Q: What does HSE06 ΔSCF on r2SCAN+rVV10 geometries give for a C atom (in a molecule with no bond to the surface; bonded to 3 H and C; one of 4 alike) of intact adsorbed SiH2(NEt2)2 on CH<sub>3</sub>-functionalized a-SiO<sub>2</sub> with 4.1 Si-CH<sub>3</sub> sites per nm² (coverage 0.69 per nm²) (remark: not checked against measurements; one small patch, and a learned potential made the glass)?
A: The core-level C 1s binding-energy shift (relative to C bonded to 3 H and C in gaseous SiH2(NEt2)2) is -1.09 eV.